DFT (PBEsol) predicts that S2 Sc3 Se1 (Immm) has a shear modulus of 54 GPa and an elastic modulus (E) of 138 GPa. isotropic Eliashberg theory in r2SCAN gives HfTaC2 (R-3m) a r2SCAN superconducting transition temperature from isotropic Eliashberg theory of 3.6 K. DFT (r2SCAN) gives the (210) surface of La2Sn2O7 (Fd-3m) (remark: may be polar) a surface energy γ of 1.7 J/m^2. DFT (r2SCAN) gives the (010) surface plane of P2 S1 Tb3 (Immm) a workfunction of 2.9 eV.